Simulation summary

compound; symmetry; functional; remark; energy of mixing from PbCd3Zn2Se6 and PbMg3Zn2Se6 in the Cm structure [meV/atom]
PbMg2CdZn2Se6; #8; WC; doubtful: the cell and its end members may not have kept one structure; 6.460